{"compound": "GeY3SbS7", "space_group": "P3m1", "method": "vdW-DF-cx", "directional harmonic mean hole mass ⟨1/m_h*⟩⁻¹ [m0]": 1.175}
{"compound": "Sr2HfSnO6", "space_group": "C2/m", "system": "+1% biaxial strain in the (001) plane", "method": "HSE06@PBE", "calculated E_g [eV]": 5.45}
{"compound": "GaAlP2", "space_group": "P-4m2", "method": "PET-OMAD-S (machine-learned potential)", "C44 [GPa]": 56.50, "ν_H": 0.271, "hardness (Vickers, empirical estimate) [GPa]": 6.574, "longitudinal wave speed c_L in a polycrystal [km/s]": 6.537, "transverse sound velocity v_t of the polycrystalline aggregate [km/s]": 3.663, "θ_D from the mean sound velocity [K]": 445.0}
{"compound": "RuNiAl₂", "space_group": "P4/mmm, tetragonal", "system": "biaxial ε_∥ = +0.8%, (001) plane", "method": "PBE", "lowest zone-center optical phonon frequency (negative if imaginary) [cm^-1]": 154.2}